Simulation summary

ThPt2B2C in I4/mmm, (100) surface, 3.8 Å film
functional: r2SCAN+SOC
E_vac − E_F: 4.42 eV

Ca2SiGeO6 in Fm-3m
functional: LDA
V/N: 9.5 Å3/atom

ScCu4P2 in R-3m, (11-20) slab, d_slab = 3.9 Å
functional: HSEsol
near-Fermi-level density of states (DOS, window half-width ≈ 0.2 eV): 0.423 states/eV per atom

Mg5Y6Bi in Immm, neutral Y vacancy (next to 2 Bi, 6 Mg and 6 Y), 24-atom cell, from the pure elements
functional: PET-OMAD-S (machine-learned potential)
E_form: 1.43 eV

SrY3Zn4 in P4/mmm
functional: r²SCAN
a-axis length: 5.147 angstrom
unit-cell edge length c: 7.236 angstrom

MgZnAl in P-62m
functional: BLYP
remark: doubtful: it includes the strain energy of another functional's geometry
formation energy: -0.11 eV atom⁻¹

In8N3As5 in I-4m2
functional: GGA-PBEsol
near-Fermi-level density of states (DOS, window half-width ≈ 0.4 eV): 0.243 states/eV per atom

In2GaAl3Sb6 in P1
functional: r²SCAN
a-axis length: 6.291 angstrom
b-axis length: 7.697 angstrom
unit-cell edge length c: 8.902 angstrom

CrAl2 in I41/amd
functional: optB86b-vdW
near-Fermi-level density of states (DOS, window half-width ≈ 0.4 eV): 0.689 states/eV per atom
spin polarisation near the Fermi level: 28.73 %
maximum local spin moment: 2.298 μ_B

Sc6PtSe2 in P-62m, (10-10) slab, d_slab = 19.4 Å
functional: r²SCAN
near-Fermi-level density of states (DOS, window half-width ≈ 0.2 eV): 1.022 states/eV per atom

MoRh3Zn2 in P4/mmm, (110) surface, 6.0 Å film
functional: r2SCAN+rVV10
near-Fermi-level density of states (DOS, window half-width ≈ 0.2 eV): 0.795 states/eV per atom

CuAgBiO4 in P-1
functional: vdW-DF-cx
remark: doubtful: it includes the strain energy of another functional's geometry
formation energy: -0.78 eV atom⁻¹